ωB97X-D3(BJ) run on gaseous Ir(NMe2)⁺, doublet, cation of: (dimethylamido)iridium (remark: a ground state's spin is unsure) finished: Ir-N distance = 1.768 Å
ωB97X-D3(BJ) run on gaseous Ir(N2)⁻, singlet, anion of: (dinitrogen)iridium (remark: a ground state's spin is unsure) finished: Ir-N distance (center to ligand) = 1.760 Å